Calculated properties

Calculations on Sr2In (space group Pnma, No. 62) with r²SCAN yield a real part of the dielectric function at 633 nm of -3.1 and an imaginary part of the dielectric function at 633 nm of 16.

With r²SCAN, we obtain for C15 PrFe2 a real part of the dielectric function at 633 nm of -3.8 and an imaginary part of the dielectric function at 633 nm of 28.

Calculations on NiRh2Ir2 (space group Immm, No. 71) with r²SCAN yield a real part of the dielectric function at 633 nm of -31 and an imaginary part of the dielectric function at 633 nm of 38.

Calculations on FeZn2Ga (space group I4/mmm, No. 139) with r²SCAN yield a real part of the dielectric function at 633 nm of 14 and an imaginary part of the dielectric function at 633 nm of 29.

With r²SCAN, we obtain for Ni3IrSi2 (space group Pmc2_1, No. 26) a real part of the dielectric function at 633 nm of 2.9 and an imaginary part of the dielectric function at 633 nm of 18.

Calculations on Y8C3OS4 (space group R-3m) with r²SCAN yield a real part of the dielectric function at 633 nm of 7.0 and an imaginary part of the dielectric function at 633 nm of 4.3.

Calculations on ScPuSe2 (space group R-3m) with r²SCAN yield a real part of the dielectric function at 633 nm of -5.4 and an imaginary part of the dielectric function at 633 nm of 8.2.

With r2SCAN+rVV10, we obtain for Ta2PtS6 (space group C2/m, No. 12) a real part of the dielectric function at 633 nm of 10 and an imaginary part of the dielectric function at 633 nm of 3.8.

Calculations on Pt2GaGe (space group Pmmn) with r²SCAN yield a real part of the dielectric function at 633 nm of -9.3 and an imaginary part of the dielectric function at 633 nm of 14.

Calculations on BaRu2Ge2B (space group P4/mmm, No. 123) with r²SCAN yield a real part of the dielectric function at 633 nm of 1.4 and an imaginary part of the dielectric function at 633 nm of 14.

Calculations on Ca2CuZn4Ga3 (space group P-4m2, No. 115) with r²SCAN yield a real part of the dielectric function at 633 nm of -6.8 and an imaginary part of the dielectric function at 633 nm of 13.

With r²SCAN, we obtain for Mg4NiZn3 (space group P4/mmm, No. 123) a real part of the dielectric function at 633 nm of -25 and an imaginary part of the dielectric function at 633 nm of 18.

Calculations on SrNi6Ga4 (space group P-6m2, No. 187) with r²SCAN yield a real part of the dielectric function at 633 nm of -5.5 and an imaginary part of the dielectric function at 633 nm of 17.

With r²SCAN, we obtain for Ti6RhSb2 (space group P-62m, No. 189) a real part of the dielectric function at 633 nm of -1.6 and an imaginary part of the dielectric function at 633 nm of 21.

With r²SCAN, we obtain for TiNbPt2 (space group P4/mmm, No. 123) a real part of the dielectric function at 633 nm of -9.6 and an imaginary part of the dielectric function at 633 nm of 28.

With r²SCAN, we obtain for Ca3LaIr2 (space group C2/m) a real part of the dielectric function at 633 nm of -0.51 and an imaginary part of the dielectric function at 633 nm of 16.